rhombohedral Ga5N3P2 (No. 160) by PET-MAD-S 1.6 (machine-learned potential) -> C44 64.46 GPa, Poisson's ratio νH in the Hill approximation 0.263, Vickers hardness (empirical model) 10.74 GPa, longitudinal sound speed in the polycrystalline material 6.558 km s⁻¹, transverse acoustic velocity vT in polycrystalline form 3.717 km s⁻¹, Debye temperature derived from elastic moduli 503.5 K
hexagonal CoCu2Sn2 (No. 187) by DFT-r2SCAN -> lowest zone-center optical phonon frequency (negative if imaginary) 105.7 cm^-1